DFT results

Calculations on cyclo[C(CH(CH3)2)CH2CH2CH(CH3)CHCH] adsorbed on Ru(0001) with r2SCAN+rVV10//rev-vdW-DF2 (remark: the same calculation in rev-vdW-DF2 missed its lab check) yield a formation energy relative to CH4(g) and H2(g) of 6.33 eV.

Calculations on the H2O/2OH defect from one additional water molecule in reduced-density a-InGaZnO4 (4.75 g/cm³) (at a site beside a void where it rests at charge 0 as two hydroxyls, with O bonded to Zn at 2.08 Å, Zn at 2.13 Å, Zn at 2.16 Å, and O bonded to Zn at 1.99 Å, In at 2.12 Å, Fermi level at the conduction band minimum, against water vapour) with HISS (remark: a learned potential made the glass; not checked against measurements, and a related check on crystals missed; without dispersion; one site in one model) yield a ΔE_f (charge 0) of -2.56 eV.

Calculations on cyclo[CCCHCHCH] on Ni-terminated δ-Ni2Si(100) (axes b < a < c) with r2SCAN+rVV10//rev-vdW-DF2 (remark: the same calculation in rev-vdW-DF2 missed its lab check) yield a formation energy relative to CH4(g) and H2(g) of 6.50 eV.

With optB88-vdW//rev-vdW-DF2, we obtain for Al(C2H5)2 on the Al/Sc-terminated (111) surface of Al3Sc (remark: the same calculation in rev-vdW-DF2 missed its lab check) a formation energy, ΔE_form, using solid Al, CH4 gas and H2 gas as references of 1.52 eV.

Calculations on Mo(OH)Cl4_ads on molybdenum (111) with r2SCAN+rVV10//rev-vdW-DF2 (remark: the same calculation in rev-vdW-DF2 missed its lab check; some starts fell apart, so it may be short-lived) yield a formation energy taking Mo(s), HCl(g), H2O(g) and H2(g) as the reference states of -8.30 eV.

With optB88-vdW//rev-vdW-DF2, we obtain for atomic H adsorbate/Ni(111) system (remark: the same calculation in rev-vdW-DF2 missed its lab check) a formation energy E_f with respect to gaseous H2 of -0.49 eV.

With RPBE//rev-vdW-DF2, we obtain for C2H5/C49-TiSi2(021) (Si-terminated, a < c < b) (remark: the same calculation in rev-vdW-DF2 missed its lab check) a formation energy relative to CH4(g) and H2(g) of 1.13 eV.

Calculations on CCH2CHC on O-precovered Ir(211) (3.7 O/nm²) (1.09 nm² cell) with RPBE//rev-vdW-DF2 (remark: the same calculation in rev-vdW-DF2 missed its lab check on clean surfaces) yield a formation energy relative to CH4(g) and H2(g) of 5.54 eV and a change in E_ads with respect to the pristine surface (positive = less strongly bound) of 0.91 eV.

With r2SCAN+rVV10//rev-vdW-DF2, we obtain for CH2N(CH2)CHC(CH2)O_ads on copper (111) (remark: the same calculation in rev-vdW-DF2 missed its lab check) a formation energy (gas-phase reference states: CH4, H2O, NH3, H2) of 7.38 eV.

Calculations on adsorbed Rh(CF3C(O)CC(CF3)O) on Rh(211) with RPBE//rev-vdW-DF2 (remark: the same calculation in rev-vdW-DF2 missed its lab check) yield a formation energy (reference states: Rh(s), H2O(g), CH4(g), HF(g), H2(g)) of 11.89 eV.

With DD-PBE0, we obtain for oxygen interstitial defect in a-In-Zn-O, In/Zn = 1/1 (at a site where it rests at charge 0 as a peroxide ion, with O bonded to Zn at 1.99 Å, Zn at 2.16 Å, In at 2.21 Å, and O bonded to Zn at 2.12 Å, Zn at 2.19 Å, In at 2.30 Å, Fermi level at the conduction band minimum, against ½O2) (remark: a learned potential made the glass; not checked against measurements, and a related check on crystals missed; one site in one model) a ΔE_f (charge 0) of 0.92 eV and a ΔE_f (charge -2) of -0.76 eV.

Calculations on CHCHN adsorbed on Si-terminated NiSi2(111) with optB88-vdW//rev-vdW-DF2 (remark: the same calculation in rev-vdW-DF2 missed its lab check) yield a reaction energy to form it from the gases CH4, NH3 and H2 of 2.73 eV.

With HSE06 (relaxed in HSE06), we obtain for one absorbed water molecule (undissociated or split into a hydroxyl pair) in an amorphous oxide with cation ratio In:Ga:Zn = 3:1:2 (at a site beside a void where it rests at charge 0 as two hydroxyls, with O bonded to Zn at 2.06 Å, In at 2.14 Å, and O bonded to Ga at 1.96 Å, In at 2.34 Å, Fermi level at the conduction band minimum, against water vapour) (remark: a learned potential made the glass; not checked against measurements, and a related check on crystals missed; without dispersion; one site in one model) a ΔE_f (charge 0) of -0.74 eV.

With RPBE//rev-vdW-DF2, we obtain for cyclo[CCHCHCHCHCH] adsorbed on Si-terminated TiSi(210) (axes b < c < a) (remark: the same calculation in rev-vdW-DF2 missed its lab check) a formation energy relative to CH4(g) and H2(g) of 7.88 eV.

With RPBE//rev-vdW-DF2, we obtain for CH2NCH2 adsorbed on N/Ti-terminated TiN(100) (remark: the same calculation in rev-vdW-DF2 missed its lab check) a reaction energy to form it from the gases CH4, NH3 and H2 of 3.63 eV.

Calculations on an interstitial N2 molecule in amorphous In-Ga-Zn oxide (In:Ga:Zn = 1:3:2) (at a site beside a void where it rests at charge 0 as an N2 molecule, with N bonded to no metal, and N bonded to no metal, Fermi level at the conduction band minimum, against N2 gas) with DD-PBE0 (remark: a learned potential made the glass; not checked against measurements; without dispersion; one site in one model) yield a ΔE_f (charge 0) of 1.22 eV.